{"compound": "triclinic CuTa₂O₆(1 0 0) surface", "space_group": "P-1, triclinic", "system": "film 10.9 angstroms in thickness", "method": "GGA-PBEsol", "remark": "not the ground state", "net moment [μB per atom]": 0.11}
{"compound": "Ta2Ni5", "space_group": "C2/c", "system": "neutral Ni vacancy (11-fold site), 28-atom cell, Ni-rich", "method": "MACE-MPA-0 (machine-learned potential)", "defect formation energy [eV]": 1.79}
{"compound": "In3SbTe2", "space_group": "P-3m1", "system": "P substituting for Te, 1 in 8", "method": "r2SCAN meta-GGA", "density of states within about 0.4 eV of the Fermi level [states/eV per atom]": 0.300}
{"compound": "Rb2Mo3As3", "space_group": "P-6m2", "system": "K substituting for Rb (site 1 of 2), 1 in 8", "method": "GGA-PBEsol", "density of states within about 0.4 eV of the Fermi level [states/eV per atom]": 0.538}
{"compound": "monoclinic Hf₂Ni₂Si₃", "space_group": "P2₁/m, monoclinic", "system": "point defect Ge_Si (3-fold site), 1 out of 12", "method": "BEEF-vdW", "remark": "doubtful: it includes the strain energy of another functional's geometry", "substitution energy [eV]": 0.62}
{"compound": "triclinic Li₃AgCd₂Ge₂Se₆Te₂", "space_group": "P1, triclinic", "method": "HSE06 hybrid DFT", "theoretical band gap [eV]": 1.51}
{"compound": "SrCoSeO6", "space_group": "P312", "system": "(11-20) surface, 4.9 Å film", "method": "r2SCAN+rVV10", "electron affinity [eV]": 5.66}
{"compound": "hexagonal Co₅Cu(11-20) surface", "space_group": "P-6m2, hexagonal", "system": "film 7.4 angstroms in thickness", "method": "MACE-MPA-0 (machine-learned potential)", "surface energy [J/m²]": 2.39}
{"compound": "tetragonal VGe₂(1 0 0) surface", "space_group": "I4/mmm, tetragonal", "system": "film 6.5 angstroms in thickness", "method": "WC", "density of states within about 0.2 eV of the Fermi level [states/eV per atom]": 0.634}
{"compound": "monoclinic RhMnSe₄", "space_group": "P2/m, monoclinic", "system": "free-standing 2D crystal, 2-layer-thick film", "method": "rev-vdW-DF2", "remark": "doubtful: this method may have relaxed the cell to another structure than the given one", "net moment [μB per atom]": 0.35}
{"compound": "tetragonal Mn₅NiCo₄", "space_group": "P4/mmm, tetragonal", "method": "GGA-PBEsol", "volume [Å³ per atom]": 11.3}
{"compound": "trigonal ordered Cd₀.₆₂₅Zn₀.₃₇₅S", "space_group": "P3m1, trigonal", "system": "point defect Ag_Cd (site 2 of 5), 1 out of 15", "method": "SevenNet-l3i5 (machine-learned potential)", "substitution energy [eV]": 1.50}
{"compound": "monoclinic ordered In₀.₆Al₀.₄P₀.₂Sb₀.₈(0 1 0) surface", "space_group": "Cm, monoclinic", "system": "film 4.4 angstroms in thickness", "method": "MACE-MPA-0 (machine-learned potential)", "surface energy [J/m²]": 0.36}
{"compound": "hexagonal La₂Ni₃Ge", "space_group": "P-6m2, hexagonal", "method": "GGA-PBEsol", "energy of formation [eV per atom]": -0.49}
{"compound": "SrInP", "system": "(100)-oriented film, roughly 7 angstroms thick, using the ordered phase's crystallographic axes", "method": "HSE06 hybrid DFT", "work function [eV]": 3.68}
{"compound": "tetragonal V₃B₂(1 0 1) surface", "space_group": "P4/mbm, tetragonal", "system": "film 6.6 angstroms in thickness", "method": "HSE06 hybrid DFT", "work function [eV]": 3.84}